First-principles data

Zn3HgS3Se (P3m1) (uniaxially strained by +2% along [1-100]) was studied in optB88-vdW, where its hole mass (harmonic mean over directions) equals 0.366 m_e. Within r²SCAN, ThB12 (Fm-3m) (-1.2% biaxial strain parallel to (111)) is found to have a density of states within about 0.4 eV of the Fermi level of 0.121 states/eV per atom, an energy relative to the unstrained cell of 4.844 meV/atom and a mean in-plane stress, positive in tension of -7.835 GPa. ordered Sn0.5Si0.5O2 (P21) (at 4.5 GPa) was studied in HSE06@PBE, where its computed smallest direct gap equals 4.121 eV. MgCa2H4P2O10 (P-1) ((001) in-plane biaxial strain of +2%, no out-of-plane cell relaxation) was studied in GGA-PBEsol, where its hole mass (harmonic mean over directions) equals 3.073 m_e, its energy relative to the unstrained cell equals 4.185 meV/atom and its mean in-plane stress, positive in tension equals 3.812 GPa. Within GGA-PBEsol, BaSrZr2O6 (Pmm2) is found to have an electron effective mass of 0.50 m_e. Within DFT-LDA, VMoSTe3 (P3m1) is found to have a density of states within about 0.2 eV of the Fermi level of 0.584 states/eV per atom, a spin polarisation near the Fermi level of -35.11 % and a largest spin moment on one atom of 0.569 μB. CuNi2 (I4/mmm) (-1% biaxial strain parallel to (001)) was studied in GGA-PBEsol, where its lattice constant a equals 2.444 Å, its lattice constant c equals 10.65 Å, its density equals 9.448 g/cm³, its mean distance to the nearest neighbour equals 2.430 Å, its shortest distance from Ni to its first shell of neighbours equals 2.424 Å and its longest distance from Ni to its first shell of neighbours equals 2.504 Å. Within GGA-PBE, a two-dimensional (2D) nanosheet of SnNbSe2Te2 (biaxial strain ε_∥ = +2.4%) is found to have a mean distance to the nearest neighbour of 2.705 Å, a height between the outermost atoms of 3.193 Å, a shortest distance from Se to its first shell of neighbours of 2.481 Å and a longest distance from Se to its first shell of neighbours of 2.569 Å. AgBa2Sb (Fm-3m) was studied in PBE0, where its computed smallest direct gap equals 1.454 eV. Within HSE06@PBE, pyrite-type MgTe2 (+0.75% biaxial strain parallel to (111)) is found to have a computed band gap of 1.79 eV. Within r²SCAN, chalcopyrite MgSiN2 (I-42d) (-3.6% biaxial strain in the (001) plane) is found to have an energy relative to the unstrained cell of 17.91 meV/atom and a mean in-plane stress, positive in tension of -7.809 GPa. Within DFT-LDA, TiWO4 (I-4m2) (-1.5% biaxial strain parallel to (001)) is found to have a volume of 10.2 Å³/atom. Within DFT-LDA, ordered Mg0.5Zn0.5O (P3m1) (uniaxially strained by +3.6% along [0001]) is found to have an energy relative to the unstrained cell of 5.815 meV/atom and a uniaxial stress, positive in tension of 4.984 GPa. Within r²SCAN, ilmenite BiNaO3 is found to have a formation energy of -1.28 eV/atom. Within r²SCAN, In2Ga3Sb5 (Imm2) is found to have a volume of 31.3 Å³/atom. Within rev-vdW-DF2, Ba2BiTaO6 (Pmm2) is found to have a volume of 17.7 Å³/atom. Within GGA-PBEsol, NaPO3 (R-3c) (remark: doubtful) is found to have a lowest optical phonon at the zone centre (negative if imaginary) of 130.7 cm⁻¹. Within PBE+D3(BJ), MoAsBr (R3m) (at 0.5 GPa) is found to have a change in volume of -0.916 %. CsCl-type FeTi was studied in GGA-PBEsol, where its density of states within about 0.2 eV of the Fermi level equals 0.291 states/eV per atom and its mean Fermi velocity equals 4.695 10⁵ m/s. Within PBE+U, Ba3NiIrO6 (R-3c) is found to have a computed gap between filled and empty bands at the mesh's k-points, which can be wider than the band gap (0 if under 0.1 eV) of 0.00 eV. Pt6FeMn (Fm-3m) was studied in r²SCAN (remark: not the ground state; doubtful), where its spin polarisation near the Fermi level equals -1.36 %. AlScLu2O6 (I4/m) (at 4 GPa) was studied in DFT-LDA, where its computed band gap equals 3.52 eV. Within GGA-PBE, In2CS (R3m) is found to have a formation energy of 0.24 eV/atom. Within GGA-PBEsol, 14H-SiC (P3m1) (uniaxially strained by +0.8% along [1-100]) is found to have an electron effective mass of 0.45 m_e. In the lab, unstrained SiC (α, P63mc) shows an electron mass of 0.6 m_e (averaged effective mass). L10 TiGa (P4/mmm) (at 3 GPa) was studied in PW91, where its computed band gap equals 0.00 eV. Al2YLaO6 (P4/mmm) (uniaxially strained by +1.6% along [001]) was studied in GGA-PBEsol, where its lattice constant a equals 5.251 Å, its lattice constant c equals 3.778 Å, its density equals 6.022 g/cm³, its mean distance to the nearest neighbour equals 2.017 Å, its shortest distance from Al to its first shell of neighbours equals 1.857 Å and its longest distance from Al to its first shell of neighbours equals 1.889 Å. Within PET-MAD-S 1.6 (machine-learned potential), WZ GaAs is found to have a transverse speed of sound in a polycrystal of 2.768 km/s and an elastic Debye temperature of 322.0 K. As measured, GaAs (F-43m) has a transverse speed of sound of 3.35 km/s (single crystal, 300 K, piezoelectrically active shear mode) and a Debye temperature of 344 K (0 K). ScInCu2O4 (P-31m) was studied in GGA-PBE, where its electron effective mass equals 0.63 m_e. Within GGA-PBEsol, GaZn3Ni3Sb (Amm2) (+1.2% biaxial strain parallel to (001)) is found to have a longest distance from Ga to its first shell of neighbours of 2.849 Å and a strain normal to the (001) plane of -1.581 %. ordered Mg0.5Hg0.5Te (Imma) was studied in r²SCAN, where its volume equals 28.1 Å³/atom. CsTiICl2 (P4/mmm) (-1.5% uniaxial strain along [100]) was studied in GGA-PBEsol, where its density of states within about 0.2 eV of the Fermi level equals 0.732 states/eV per atom, its spin polarisation near the Fermi level equals 99.99 %, its largest spin moment on one atom equals 1.555 μB, its energy relative to the unstrained cell equals 0.478 meV/atom and its uniaxial stress, positive in tension equals -0.419 GPa. Within rev-vdW-DF2, WMo3S7Se (P3m1) is found to have a computed band gap of 0.59 eV.